{"compound": "amorphous multicomponent oxide with In, Ga and Zn cations in a mole ratio of 3:1:1", "system": "Ga atom (bonded to 4 O; to 6 O without the defect; 2.65 Å from the defect) at interstitial H (charge -1; as a hydroxyl; nearest metals Ga at 2.5 Å, In at 2.6 Å, In at 2.6 Å, Ga at 2.6 Å and In at 3.1 Å)", "method": "LAK on r2SCAN geometries", "remark": "such values missed their lab check; a learned potential made the glass; metals trap two of the electrons, and in HSE06 such forms are almost never as stable as charge +1", "⁷¹Ga quadrupole coupling constant (C_Q) [MHz]": -8.5}
{"compound": "IGZO", "space_group": "P2/m", "system": "vacancy on the Ga sublattice neighboring Al replacing Ga, ordered-cation model, N↑ − N↓ equivalent to 0 μB at q = -1 and 1 μB at q = -2, q = -1 not in its lowest-energy configuration but a metastable one", "method": "r²SCAN", "remark": "one charge is never the lowest (negative U); a lower electronic state was found; less sure for a partly filled level; such energies were too low in their lab check", "vertical emission energy for radiative electron capture at charge state -1 [eV]": 1.05, "E_abs for hole photoemission to the valence band from q = -1 (vertical) [eV]": 0.74}
{"compound": "α-cristobalite SiO2 cut along the (101) plane and hydroxylated to 4.9 Q³ Si–OH groups per nm²", "system": "etch step (*O)3Si(CH3) + OH(g) → (*O)3Si(CH2•) + H2O(g) (OH• taking H), cell area 1.63 nm²", "method": "rev-vdW-DF2//r2SCAN+rVV10", "remark": "not checked against measurements", "energy change on adsorption of the intact reactant (negative if bound) [eV]": -0.61, "energy of reaction for infinitely separated reactants and products [eV]": -0.77, "energy of reaction from infinitely separated reactants to surface-bound products prior to desorption [eV]": -1.38, "E_des of the gaseous product [eV]": 0.61}
{"compound": "phosphosilicate glass with one P to eight Si (modelled as Si32P4O74)", "system": "reaction P=O + H2 → P(H)-OH of one molecule with one P=O bond, at one 1.45 Å bond picked as typical, with the attacked P bonded to O at 1.45, O at 1.55, O at 1.58 and O at 1.58 Å, and the double bond's O to 1 P, in the product", "method": "r2SCAN+rVV10", "remark": "the glass is a bond-switching model", "partial charge of the attacked phosphorus from Bader analysis [e]": 3.58, "QTAIM charge of the double-bond oxygen atom [e]": -1.38, "Bader charge on the attacking H atom of the molecule [e]": -0.55, "atoms-in-molecules (AIM) net charge of the transferred hydrogen [e]": 0.65}
{"compound": "initially bare rutile GeO2(110) surface at HCl coverage of 5.6 nm⁻²", "system": "1.07 nm² supercell", "method": "r2SCAN+rVV10", "remark": "sensitive to the slab's thickness", "mean net atomic charge (Bader) before modification, surface O that gains 1 added H neighbors [e]": -1.23, "post-modification mean Bader charge of surface O bound to 1 added H [e]": -1.25, "dbb(O–Ge), mean over intact back bonds, before modification, surface O bonded to 1 added H [angstrom]": 1.787, "average backbond length to Ge after the modification for surface O bound to 1 of the added H (intact backbonds only) [angstrom]": 1.916}
{"compound": "dissociation of adsorbed SiH2I2 into SiHI2* and H* on the Ru/Si-terminated (110) surface of CsCl-type RuSi at an extra Si precoverage of 14.4 nm⁻²", "system": "supercell area of 0.97 nm²", "method": "optB88-vdW//rev-vdW-DF2", "remark": "not checked against measurements; the surface itself rearranges", "surface reaction energy ΔE, each adsorbate in its own cell [eV]": -0.74}
{"compound": "ordered Mg0.75Cd0.25Te", "space_group": "P-43m", "system": "P replacing Te, atomically ordered alloy, growth limit most favourable to defect formation, phosphorus and tellurium chemical potentials of -0.19 and -0.83 eV, respectively, measured from the elements", "method": "r2SCAN+rVV10 with HSE06 band edges", "remark": "not checked against measurements", "defect formation energy ΔHD,q (q = +3, EF = EV) [eV]": 1.80, "defect formation energy ΔHD,q (q = +1, EF = EV) [eV]": 1.29, "defect formation energy ΔHD,q (q = -1, EF = EV) [eV]": 2.16, "ΔHf (EF = E_VBM + Eg/2) [eV]": 0.79}
{"compound": "hafnium oxide", "space_group": "P4_2/nmc", "system": "tetragonal structure", "method": "r²SCAN", "net Bader charge of Hf on the site with 8 O nearest neighbors [e]": 2.68, "net Bader charge of O on the site with 4 Hf nearest neighbors [e]": -1.34}
{"compound": "Ga-Zn-O in the amorphous phase (Ga:Zn at. ratio 1:5)", "system": "H atom (neighbours Ga at 1.62 Å (which has 3 O), Zn at 1.89 Å (3 O); nearest O at 2.74 and 2.78 Å) at an O vacancy holding one H (charge +1; as H on metal; the missing O was bonded to 2 Ga and 1 Zn; nearest metals Ga at 1.7 Å, Zn at 2.0 Å, Ga at 2.9 Å, Zn at 3.1 Å and Ga at 3.4 Å)", "method": "HSE06 on r2SCAN geometries", "remark": "such values missed their lab check, which had only other elements; a learned potential made the glass", "²H NMR quadrupolar coupling parameter C_Q [MHz]": 0.063, "electric-field-gradient (EFG) asymmetry η": 0.34}
{"compound": "tantalum nitride", "space_group": "P-6m2", "system": "Cd replacing Ta, chemical potentials bounded by the elemental phases or spontaneous vacancy formation, competing compounds not considered", "method": "r²SCAN", "remark": "not checked against measurements; a structure wasn't relaxed in its final electronic state", "defect formation energy of dissolved Cd, Ta-rich chemical potentials, bulk Cd reference [eV]": 5.56, "defect formation energy of dissolved Cd, N-rich chemical potentials, bulk Cd reference [eV]": 2.90}
{"compound": "the reaction H2* → 2 H* on Rh(111) precovered with 2.5 Me-amd per nm²", "system": "1.57 nm² cell, Me-amd: N,N'-dimethylacetamidinate", "method": "optB88-vdW//rev-vdW-DF2", "remark": "not checked against measurements; it may split as it lands", "surface reaction energy ΔE, each adsorbate in its own cell [eV]": -0.60}
{"compound": "β-Ga2O3", "space_group": "C2/m", "system": "Ca on Ga's site next to Zn on Ga's site, charge -1, spin 1/2, on the Ga site with 4 O at a mean 1.84 Å and the Ga site with 6 O at a mean 2.00 Å, about C1 symmetry, nucleus: Zn with 4 O at 1.88 to 1.97 Å, part of the defect, 1.97 Å from the atom with the most spin", "method": "PBEsol on HSE06 geometries", "remark": "the isotropic part lacks core polarization", "isotropic hyperfine coupling constant of ⁶⁷Zn [MHz]": -13.9, "b(⁶⁷Zn) (hyperfine convention A∥ = a + 2b) [MHz]": -3.11}
{"compound": "Nb", "space_group": "Im-3m", "system": "free-standing 3.99 nm thick (110) film, 17 atomic layers, 300 K, current along [1-1-1]", "method": "RPBE on rescaled r2SCAN geometries", "remark": "not checked against measurements; a lower magnetic state may have been missed", "conductance per unit width in the ballistic limit [G₀/nm]": 77.6, "ballistic conductance per unit cross-sectional area [×10¹⁵ S/m²]": 1.50, "ballistic conductance per unit area normalised by its bulk value": 0.815, "CRTA conductivity divided by the bulk value at identical τ": 0.694}
{"compound": "IrO2", "space_group": "P42/mnm", "system": "Sc migration by the vacancy mechanism, on Ir's site, paired with a vacancy of Ir", "method": "r²SCAN", "Bader charge on Sc at the saddle point [e]": 2.12, "transition-state scandium magnetic moment [μB]": 0, "relaxation volume ΔV_rel at the transition state [Å³]": 7.7, "minimum Sc-O distance at the transition state [angstrom]": 1.99}
{"compound": "β-Si3N4(10-10) with 4.5 NH2 and 4.5 NH per nm²", "system": "Al atom (bonded to 3 C, and to N of the surface) of intact adsorbed AlMe3, coverage 0.76 per nm²", "method": "PBEsol ΔSCF on r2SCAN+rVV10 geometries", "remark": "not checked against measurements", "Al 2p3/2 CLS (ref. Al bonded to 3 C in TMAl gas) [eV]": -2.87}
{"compound": "single Cr adatom at a triangular-microfacet step edge (B step) on the (111) face of Al", "method": "GGA-PBEsol", "remark": "the adatom is metastable, as it's lower once it enters or rearranges the surface", "ΔE(terrace → step foot) [eV]": -0.959}
{"compound": "clean Cu(111)", "system": "N atom (in C6H18N3Sn; bonded to 2 C and Sn; one of 2 alike) of reacted Sn(NMe2)4 (split into C6H18N3Sn (on Cu) and C2H6N (on Cu)), surface coverage 0.67 nm⁻²", "method": "PBEsol ΔSCF on r2SCAN+rVV10 geometries", "remark": "not checked against measurements; other products may be lower", "work-function-corrected N 1s binding energy shift (adsorbate-free surface Φ added) from N bonded to 2 C and Sn in tetrakis(dimethylamido)tin(IV) vapour [eV]": -0.98}
{"compound": "amorphous multicomponent oxide with In, Ga and Zn cations in a mole ratio of 2:1:3", "system": "In atom (with a share of the trapped electrons; neighbours O at 2.16, 2.20, 2.25 and 2.29 Å; nearest metal Ga at 2.70 Å; 5.56 Å from the defect) at an O vacancy holding one H (charge -1; as H on metal; the missing O was bonded to 2 In, 1 Ga and 1 Zn; nearest metals In at 2.0 Å, In at 2.2 Å, Zn at 2.5 Å, Ga at 3.0 Å and Zn at 3.1 Å)", "method": "HSE06 ΔSCF on r2SCAN geometries", "remark": "not checked against measurements; a learned potential made the glass; metals trap two of the electrons, and in HSE06 such forms are almost never as stable as charge +1; without the cell's charged background, about 0.2 eV higher per unit of positive charge", "ΔEB(In 3d) with respect to the pristine-film In average [eV]": -0.40}
{"compound": "gallium nitride", "system": "Mn replacing Ga neighboring Mg replacing Ga, charge +1, spin 1, about Cs symmetry, nucleus: Ga with 4 N at 1.93 to 2.05 Å, 3.19 Å from the atom with the most spin", "method": "HSE", "⁶⁹Ga quadrupole coupling constant [MHz]": 28.4, "EFG asymmetry (Vxx − Vyy)/Vzz": 0.02, "Voronoi atomic spin population ρ [electrons]": 0.007, "net s-electron spin within the atom's projector augmented-wave sphere [electrons]": 0.003, "PAW-sphere p spin population of the atom [electrons]": 0.005, "atomic d spin population ρd (PAW sphere) [electrons]": -0.001}
{"compound": "HfAu3 intermetallic", "space_group": "Pmmn", "system": "orientation-averaged, single crystal, fully diffuse surfaces, a < b", "method": "r2SCAN + a Boltzmann size-effect model", "remark": "not checked against measurements; its bulk resistivity comes from a calculation that missed its lab check", "line resistivity at 295 K (5 nm CD, aspect ratio 1) [μΩ·cm]": 55.7, "line resistivity at 295 K (10 nm CD, aspect ratio 1) [μΩ·cm]": 39.2, "line resistivity at 295 K (20 nm CD, aspect ratio 1) [μΩ·cm]": 31.0, "line resistivity at 295 K (50 nm CD, aspect ratio 1) [μΩ·cm]": 26.3}
{"compound": "hydroxylated (0001) surface of α-Al2O3 with a bridging OH density of 15.3 nm⁻²", "system": "Cl atom (bonded to Nb; accepting an H bond from O; one of 5 alike) of intact adsorbed NbCl5, surface coverage 0.73 nm⁻²", "method": "HSE06 ΔSCF on r2SCAN+rVV10 geometries", "remark": "not checked against measurements; a bond of the surface opens", "Cl 2p3/2 binding energy shift with respect to the mean Cl bonded to Nb in the free NbCl5 molecule (5 atoms) [eV]": -2.74}
{"compound": "gaseous W(CO)5(NH3)⁻", "system": "in loosely held pieces, anion of: amminepentacarbonyltungsten", "method": "ωB97M-V//ωB97X-D3(BJ)", "ground-state multiplicity": 2}
{"compound": "magnesium oxide", "system": "vacancy on the Mg sublattice neighboring Na replacing Mg, charge -1, spin 1, about C2v symmetry, nucleus: Na with 6 O at 2.21 to 2.25 Å, part of the defect, 2.25 Å from the atom with the most spin", "method": "r2SCAN on HSE06 geometries", "remark": "the isotropic part lacks core polarization", "²³Na isotropic hyperfine coupling constant [MHz]": -3.44, "²³Na dipolar hyperfine coupling T (A∥ = a_iso + 2T) [MHz]": -0.51}
{"compound": "clean Si0.5Ge0.5(001)-(2×1) at the in-plane lattice constant of Si (−2.0% strain)", "system": "reaction Si2H6(g) → Si2H5* + H* (dissociative adsorption; Si2H5 goes to the Ge atom and H to the Si atom) at the two atoms of one dimer (bare Si and bare Ge), 2.36 nm² supercell", "method": "transition-state theory on HSE06-D3(BJ)//r2SCAN+rVV10", "remark": "r2SCAN+rVV10 missed its lab check on barriers; one random arrangement of the alloy", "base-10 logarithm of the per-site rate (s⁻¹, per free site) of barrier crossing from the gas at 1 Torr and 600 °C": 4.3, "base-10 logarithm of the per-site rate (s⁻¹, per free site) of barrier crossing from the gas at 1 Torr and 800 °C": 3.9, "base-10 logarithm of the per-site rate (s⁻¹, per free site) of barrier crossing from the gas at 1 Torr and 1000 °C": 3.7, "log₁₀ of the first-order rate constant for reaction from the adsorbed state, in s⁻¹, at 400 °C": 9.2, "log₁₀ of the first-order rate constant for reaction from the adsorbed state, in s⁻¹, at 600 °C": 9.7, "log₁₀ of the first-order rate constant for reaction from the adsorbed state, in s⁻¹, at 800 °C": 10.0}
{"compound": "amorphous Ga-Zn oxide (Ga:Zn = 1:2)", "system": "Zn atom (bonded to 4 O at 1.95 to 2.12 Å), defect-free, quenched sample 5", "method": "r²SCAN", "remark": "such values missed their lab check; a learned potential made the glass", "⁶⁷Zn NQCC (C_Q) [MHz]": 24.4, "electric-field-gradient (EFG) asymmetry η": 0.74}
{"compound": "Nb/W(100) (single adatom)", "method": "transition-state theory on PBEsol with r2SCAN+rVV10's prefactor", "remark": "the same calculation in r2SCAN+rVV10 missed its lab check on barriers", "hop frequency per pathway in the easiest direction at 25 °C [s⁻¹]": 2.4e-15, "hop frequency per pathway in the easiest direction at 100 °C [s⁻¹]": 7e-10, "hop frequency per pathway in the easiest direction at 250 °C [s⁻¹]": 0.0012, "hop frequency per pathway in the easiest direction at 400 °C [s⁻¹]": 3.4}
{"compound": "BP (F-43m) with 3.12% of the B atoms replaced by Be (1.3×10²¹ cm⁻³)", "system": "periodic charge-neutral doping, pristine r2SCAN lattice constants, SOC not included", "method": "TASK on r2SCAN geometries", "remark": "not checked against measurements", "shift of the lowest split CBM level upon doping [eV]": 0.085, "spectral weight of the lowest level formed by splitting of the conduction band edge Ec [%]": 88, "doping-induced shift of the second-lowest level of the split conduction band edge [eV]": 0.232, "Bloch spectral weight of the next-to-lowest level of the split CB edge [%]": 10}
{"compound": "reaction MoH2Cp2* → MoHCp2* + H* on Si-terminated tetragonal MoSi2(112) precovered with 3.6 N(CH3)2 per nm²", "system": "supercell area of 1.65 nm²", "method": "optB88-vdW//rev-vdW-DF2", "remark": "the same calculation in rev-vdW-DF2 missed its lab check on clean surfaces' barriers; it binds differently on the clean surface", "transition-state energy relative to that on the clean surface, both referenced to the gas phase [eV]": 1.15}
{"compound": "hydroxylated wurtzite ZnO(0001) surface with 5.6 OH per nm² in bridge sites", "system": "In atom (in C10H14InO4; bonded to 4 O, and to 2 O of the surface) of the adsorbed product of the step O-H* + In(acac)3 → O-In(acac)2* + Hacac, surface coverage 0.92 nm⁻²", "method": "PBEsol ΔSCF on r2SCAN+rVV10 geometries", "remark": "its lab check passed, but had no case like this; the slab has an unscreened polarization field; the slab's own field lowers the top's lines by roughly 0.2 eV against the substrate's; its calibration, in a metal, may not carry over; the product may have lower forms", "In 3d5/2 binding energy (referenced to the vacuum level of the adsorbate-free surface, calibrated to one measured line) [eV]": 447.66}
{"compound": "single hydrogen atom at an oxygen vacancy site in amorphous In-Ga-Sn oxide, cation ratio In:Ga:Sn = 1:1:1", "system": "charge +1, with H bonded to Ga at 1.64 Å, In at 2.30 Å, Sn at 2.32 Å, and 2.40 Å from the nearest O", "method": "r²SCAN", "remark": "a learned potential made the glass; this method's wavenumbers just missed their lab check", "highest hydrogen mode frequency, harmonic [cm-1]": 1643, "QTAIM charge of H [e]": -0.50}
{"compound": "near-interface O vacancy with added NH, for a-SiO2 on a-InGaZnO4", "system": "6.4 Å from interface 1 on the amorphous InGaZnO4 side", "method": "TASK", "remark": "one site in one model; a metastable level in HSE06; the glass itself may hold the carrier; the passivant doesn't stay bonded at the defect; includes a wider rearrangement of the stack; an unsure charge correction; the same calculation in HSE06 missed its lab check", "defect level (+5/+4) above EV of a-InGaZnO4 [eV]": 0.04, "defect level (+4/+3) above EV of a-InGaZnO4 [eV]": 0.40}
{"compound": "antipolar orthorhombic (Pbca) HfO2 with Y on 6.25% of the cation sites and Nb on 6.25% of the cation sites", "system": "clamped to the polar phase's (001) plane at -2% biaxial strain, in its own lowest orientation, one quasi-random Hf28Y2Nb2O64 cell", "method": "r2SCAN+rVV10", "O effective coordination number": 3.4, "mean bond length of oxygen atoms [angstrom]": 2.130}